Simulation summary

[harmonic transition-state theory on optB88-vdW//rev-vdW-DF2] reaction CH3C(C)CHC(CH2)CH2* + O* → CH3C(C)CC(CH2)CH2* + OH* on the Ru(10-15) surface (remark: the same calculation in rev-vdW-DF2 missed its lab check on barriers): log10 of the forward rate constant in s⁻¹ (200 °C, per site at unit coverages) = -2.5, log10 of the forward rate constant in s⁻¹ (300 °C, per site at unit coverages) = 0.3, log10 of the forward rate constant in s⁻¹ (400 °C, per site at unit coverages) = 2.3, log10 of the backward rate constant in s⁻¹ (300 °C, per site at unit coverages) = 4.0